r2SCAN+rVV10 run on SnMgCs2Te4 [I-42m], (100) facet finished: E_surf = 0.28 J m⁻²
PBEsol run on Po2Te3 [R-3m], (01-18) facet finished: E_surf = 0.24 J m⁻²
r2SCAN+rVV10 run on HfTl3S2 [R3m], (0001) facet finished: E_surf = 0.26 J m⁻²
r2SCAN run on GeO2 [P-62c], (21-30) surface (remark: perhaps lowered by a distortion) finished: E_surf = 1.07 J m⁻²
r2SCAN+rVV10 run on SnGeSe2 [Pmn21], (021) facet finished: E_surf = 0.35 J m⁻²
r2SCAN run on Ta2HfSb [P42/mmc], (211) facet finished: E_surf = 1.67 J m⁻²
r2SCAN run on AgAl3 [Pm-3m], (110) surface finished: E_surf = 0.68 J m⁻²
r2SCAN run on SnWO4 [Pnna], (121) surface finished: E_surf = 0.40 J m⁻²
r2SCAN+rVV10 run on TlI2 [P21/c], (10-4) facet finished: E_surf = 0.20 J m⁻²
r2SCAN run on AgCuF5 [C2/c], (20-3) surface (remark: may be polar) finished: E_surf = 0.61 J m⁻²
r2SCAN run on orthorhombic perovskite strontium hafnate [Pnma], (100) facet finished: E_surf = 1.45 J m⁻²
r2SCAN+rVV10 run on Al3AsSe2S [Cm], (001) facet finished: E_surf = 0.62 J m⁻²
r2SCAN run on K2HfO3 [Pmc21], (110) surface finished: E_surf = 0.48 J m⁻²
r2SCAN run on NiAg2O3 [Cm], (010) facet, no spin finished: E_surf = 0.97 J m⁻²
r2SCAN run on Hf2CN [P63/mmc], (10-11) facet finished: E_surf = 2.58 J m⁻²
r2SCAN+rVV10 run on AgCuLi4Sb2 [P2/m], (100) facet finished: E_surf = 0.46 J m⁻²
r2SCAN+rVV10 run on Sr4Bi2Te [I-42d], (211) surface (remark: perhaps lowered by a distortion) finished: E_surf = 0.69 J m⁻²
r2SCAN run on Ni2Nb5B5 [Cmcm], (010) facet, no spin finished: E_surf = 3.27 J m⁻²
r2SCAN+rVV10 run on Bi3SiS6 [Cmc21], (130) facet (remark: perhaps lowered by a distortion) finished: E_surf = 0.26 J m⁻²
r2SCAN run on ScAl7P8 [P-4m2], (118) surface finished: E_surf = 0.99 J m⁻²
r2SCAN run on Sr2La [P4/nmm], (102) surface finished: E_surf = 0.45 J m⁻²
r2SCAN run on Co4MnY [F-43m], (210) facet finished: E_surf = 2.02 J m⁻²
r2SCAN+rVV10 run on Ti5NbTe2 [P-4m2], (102) surface finished: E_surf = 1.68 J m⁻²
r2SCAN run on CaBi4Ti4O15 [Cmc21], (011) surface finished: E_surf = 0.89 J m⁻²
r2SCAN+rVV10 run on Ga3GeSbAs2 [Pmn21], (110) facet finished: E_surf = 0.89 J m⁻²
r2SCAN run on MgDyB4 [Cmmm], (001) facet finished: E_surf = 2.48 J m⁻²
r2SCAN run on TaW2B [Cmcm], (113) surface finished: E_surf = 3.65 J m⁻²
r2SCAN run on CoTaHf [P4/mbm], (332) facet, no spin finished: E_surf = 2.40 J m⁻²
r2SCAN run on MoTi2C2N [P-3m1], (01-12) facet finished: E_surf = 1.42 J m⁻²
r2SCAN run on Sn4Mn8LaCa3K4Sb4 [P4mm], (001) facet finished: E_surf = 0.13 J m⁻²
r2SCAN run on FeCo2Si6 [Cmcm], (170) surface, no spin finished: E_surf = 1.83 J m⁻²
r2SCAN run on Hf3TiNi4Ge4 [Pm], (013) surface, no spin finished: E_surf = 2.04 J m⁻²